Calculated properties

An In atom (neighbours O at 2.09, 2.11, 2.12, 2.13 and 2.32 Å; nearest metal Zn at 2.97 Å; 2.2 Å from the defect) at an O vacancy (charge +1; the missing O was bonded to 2 In, 1 Ga and 1 Zn; nearest metals Ga at 2.1 Å, In at 2.2 Å, In at 2.5 Å, Zn at 2.5 Å and In at 3.5 Å) in a-InGaZnO (In:Ga:Zn = 5:1:3) was studied in LAK on r2SCAN geometries (remark: not checked against measurements; a learned potential made the glass; the structure isn't a minimum in HSE06; it may ionize in a larger cell; the isotropic part lacks core polarization; this form is never the stable one in HSE06), where its isotropic ¹¹⁵In hyperfine coupling equals 322 MHz, its principal ¹¹⁵In hyperfine value (smallest in size) equals 299 MHz, its principal ¹¹⁵In hyperfine value (middle in size) equals 302 MHz and its principal ¹¹⁵In hyperfine value (largest in size) equals 365 MHz.
Within harmonic transition-state theory on r2SCAN+rVV10//rev-vdW-DF2, the N2H4* + O* → NH2NH* + OH* step on the (110) surface of W (remark: the same calculation in rev-vdW-DF2 missed its lab check on barriers; the barrier may be too low, as DFT didn't follow the whole path) is found to have a log10 of the forward rate constant in s⁻¹ (200 °C, per site at unit coverages) of 6.7, a log10 of the forward rate constant in s⁻¹ (300 °C, per site at unit coverages) of 7.7, a log10 of the forward rate constant in s⁻¹ (400 °C, per site at unit coverages) of 8.5 and a log10 of the backward rate constant in s⁻¹ (300 °C, per site at unit coverages) of 7.1.
An O atom (bonded to 3 In; to 4 In without the defect; 3.75 Å from the defect) at interstitial H (charge +1; as a hydroxyl; nearest metals Zn at 2.6 Å, In at 2.7 Å, Zn at 2.8 Å, In at 2.9 Å and In at 3.2 Å) in In-Zn-O in the amorphous phase (In:Zn at. ratio 5:1) was studied in DFT (r2SCAN) (remark: such values missed their lab check; a learned potential made the glass), where its quadrupole coupling C_Q of ¹⁷O equals 4.16 MHz and its field-gradient asymmetry η equals 0.61.
gaseous Si(OMe)3(OAc) (name: (acetato)trimethoxysilane) was studied in B2GP-PLYP-D3(BJ)//ωB97X-D3(BJ) (remark: not checked against measurements; the ion is at best metastable), where its adiabatic electron affinity equals -0.54 eV and its anion vertical detachment energy equals 1.80 eV.
the reaction CHCCC* → CCC* + CH* on Al-terminated θ-CuAl2(001) was studied in rev-vdW-DF2 (remark: this method missed its lab check; the surface itself rearranges), where its activation barrier from the adsorbed reactant equals 1.67 eV.
Within scalar-relativistic MP2, an isolated pair of neutral Ar and Ru atoms (lowest electronic state found, spin-unrestricted) (remark: less sure, as one determinant describes the pair poorly; unlike r2SCAN's) is found to have a net number of unpaired spins (2.2 Å apart) of 2.
gas-phase decomposition of the SnO(OH)2⁻ anion to OH⁻ and neutral SnO(OH) was studied in ωB97M-V//ωB97X-D3(BJ) (remark: not checked against measurements), where its dissociation energy at 0 K equals 3.34 eV.
Within rev-vdW-DF2, TiH(NH)F* dissociation into TiHF* and NH* on the N/Ti-terminated TiN(100) surface (remark: this method missed its lab check; the saddle has no imaginary mode on a rigid slab) is found to have an activation barrier from the adsorbed reactant of 2.63 eV.
Pt on Si's site next to interstitial H in diamond cubic Si (space group Fd-3m) (charge 0, spin 1/2, about Cs symmetry, nucleus: Si with 4 Si at 2.33 to 2.36 Å, 3.91 Å from the atom with the most spin, mean of 2 alike) was studied in DD-PBE0 on HSE06 geometries (remark: the isotropic part lacks core polarization), where its isotropic ²⁹Si hyperfine coupling a equals -12.5 MHz and its axial ²⁹Si hyperfine coupling b (A∥ = a + 2b) equals -3.88 MHz.
Within r2SCAN+rVV10, a 5-layer stack of WSe2 in AbA BcB AbA CaC AbA stacking (sites lettered from the bottom, anions in capitals) is found to have a spacing between the facing atomic planes of layers 1 and 2 (from the bottom) of 3.276 Å, a spacing between the facing atomic planes of layers 2 and 3 (from the bottom) of 3.268 Å, a spacing between the facing atomic planes of layers 3 and 4 (from the bottom) of 3.269 Å and a spacing between the facing atomic planes of layers 4 and 5 (from the bottom) of 3.277 Å.
Within transition-state theory on optB88-vdW//r2SCAN+rVV10, the reaction O-H* + Hf(MeCp)2Me(OMe) → O-Hf(MeCp)2Me* + MeOH (Hf(MeCp)2Me(OMe) = methoxo(methyl)bis(methylcyclopentadienyl)hafnium) at a full inhibitor layer of aniline (bound by aniline + OH* → C6H6N* + H2O; 4.2 per nm²), less one molecule per cell, on amorphous HfO2 with 6.7×10¹⁴ OH/cm² (surface cell area 1.19 nm², p = 10 Pa) (remark: not checked against measurements; a surface atom is drawn up, over an unknown barrier; one patch of a glass that a learned potential made; with estimated vibrations) is found to have a Arrhenius activation energy of desorption of the gaseous product (250 °C) of 0.35 eV and a log10 of the rate constant of desorption of the gaseous product in s⁻¹ (250 °C) of 12.3.
Within PBEsol ΔSCF on r2SCAN+rVV10 geometries, a Cl atom (bonded to Zr; accepting an H bond from N; one of 3 alike) of intact adsorbed ZrCl4 on β-Si3N4(0001) slab terminated by 6.0 NH2 and 6.0 NH per square nanometer of surface (adsorbed at a surface density of 0.67 × 10¹⁴ per cm²) (remark: its lab check passed, but had no case like this) is found to have a core-level Cl 2p3/2 binding energy (from the vacuum level of the adsorbate-free surface, calibrated to one measured line) of 203.42 eV.